We ran r²SCAN on Y2KS3 (P-3m1, No. 164) and found that its density is 3.60 g/cm³, its energy above competing phases is 10 meV/atom, its cohesive energy is 5.20 eV/atom and its states at Fermi level is 0.24 per eV per atom.
We ran r²SCAN on ZnSc8Hf3Zr4N16 (R-3m) and found that its density is 6.97 g/cm³, its energy above competing phases is 28 meV/atom, its cohesive energy is 6.75 eV/atom and its states at Fermi level is 0.18 per eV per atom.
When NiSrH3 (Pm-3m, No. 221) is calculated with r²SCAN, the density is 5.08 g/cm³, the energy above competing phases is 28 meV/atom, the cohesive energy is 3.15 eV/atom and the states at Fermi level is 0.18 per eV per atom.
When Ru2YHoB4 (Pmc21, No. 26) is calculated with r²SCAN, the density is 8.39 g/cm³, the energy above competing phases is 2 meV/atom and the states at Fermi level is 0.62 per eV per atom.
We ran PBEsol on PbNb6TaZr2 (Pmma, No. 51) and found that its density is 9.85 g/cm³ and its states at Fermi level is 1.22 per eV per atom.
When PtSr (P63/mmc, No. 194) is calculated with r2SCAN+rVV10, the density is 8.67 g/cm³, the energy above competing phases is -4 meV/atom, the cohesive energy is 4.88 eV/atom and the states at Fermi level is 0.36 per eV per atom.
We ran r²SCAN on Rh8Ni3 (C2/m, No. 12) and found that its density is 11.56 g/cm³, its energy above competing phases is 40 meV/atom, its cohesive energy is 5.19 eV/atom and its states at Fermi level is 1.23 per eV per atom.
We ran r2SCAN+rVV10 on Nb3Te4 (P63/m, No. 176) and found that its density is 7.20 g/cm³, its energy above competing phases is -33 meV/atom, its cohesive energy is 4.89 eV/atom and its states at Fermi level is 0.48 per eV per atom.
When Ge2Te3 (C2) is calculated with r2SCAN+rVV10, the density is 5.19 g/cm³, the energy above competing phases is 27 meV/atom and the cohesive energy is 3.15 eV/atom.
We ran r2SCAN+U on vanadium monoxide (C2/m, No. 12) and found that its density is 5.22 g/cm³, its energy above competing phases is 128 meV/atom and its states at Fermi level is 0.13 per eV per atom. In the lab, VO (Fm-3m) shows a density of 5.76 g/cm³ (288 to 298 K).
When LuCuZnAs2 (P3m1) is calculated with r²SCAN, the density is 8.00 g/cm³, the energy above competing phases is 25 meV/atom and the cohesive energy is 3.83 eV/atom.
When Al10MgCa4C10 (C2/m, No. 12) is calculated with r2SCANh, the density is 3.02 g/cm³ and the energy above competing phases is 10 meV/atom.
When Sr3WO6 (C2/c) is calculated with r2SCAN+U, the density is 6.30 g/cm³ and the energy above competing phases is -21 meV/atom.
We ran r²SCAN on Ni2FeMnB4 (Pm, No. 6) and found that its density is 6.99 g/cm³, its energy above competing phases is 36 meV/atom, its cohesive energy is 5.53 eV/atom and its states at Fermi level is 0.35 per eV per atom.
When SnZnK2Se4 (I-42m, No. 121) is calculated with r²SCAN, the density is 4.35 g/cm³ and the cohesive energy is 3.07 eV/atom.
When AcN (R3m) is calculated with optB86b-vdW, the density is 9.55 g/cm³ and the energy above competing phases is -154 meV/atom.